Simulation summary

crystal; space group; case; functional; remark; smallest-magnitude principal component of A(³⁵Cl) [MHz]; intermediate-magnitude principal value of the ³⁵Cl hyperfine tensor [MHz]; ³⁵Cl principal hyperfine coupling constant of largest magnitude [MHz]
monoclinic ZrO2; P21/c; Cl on O's site next to Mg on Zr's site, charge -2, spin 1/2, on the O site with 3 Zr at a mean 2.09 Å, about C1 symmetry, nucleus: Cl with 1 Mg at 2.35 Å and 2 Zr at 2.48 to 2.53 Å, part of the defect, 2.48 Å from the atom with the most spin; HSE06 hybrid DFT; "the isotropic part lacks core polarization; in a test radical the isotropic part was over 25% off the all-electron value"; -0.03; -1.58; -2.22